First-principles data

AMSET (r2SCAN's bands fitted to HSE06's, without spin-orbit coupling) predicts that zinc-blende GaAs (F-43m) (temperature: 300, bands: hse06, carriers: electrons, doping: 18) has an AMSET Seebeck coefficient at 300 K and an electron concentration of 10¹⁸ cm⁻³ of -168 uV/K, a maximum n-type power factor at 300 K (AMSET) of 13.6 μW/(cm K²), a peak n-type thermoelectric power factor S²σ at 300 K along the most favorable axis, from AMSET of 13.6 μW/(cm K²), an AMSET peak σS² along the most favourable axis divided by σS² along the least favourable axis at equal n-type doping and 300 K of 1.0 and a peak dimensionless figure of merit for electron carriers at 300 K with an assumed phonon thermal conductivity κph of 0.32.